First-principles data

Q: What does DFT (LDA) give for the (100) surface of MgSeO4 (I-4) (13.5 Å film)?
A: The surface energy γ is 0.4 J m-2.

Task: estimate the MEAM (force field) result for the (100) surface of Ni3Cu4 (C2/m) (4.1 Å film).
Answer: surface energy γ 1.4 J m-2

Task: estimate the DFT (r2SCAN) result for a (10-10) slab of rhombohedral Fe2PtNi (#166) (6.0 Å thin film) (remark: doubtful: it includes the strain energy of another functional's geometry).
Answer: surface energy γ 2.0 J m-2

Task: estimate the PET-OMat-S (machine-learned potential) result for a (001) slab of orthorhombic Ti5Ru6Al (#71) (6.4 Å thin film).
Answer: surface energy γ 2.7 J m-2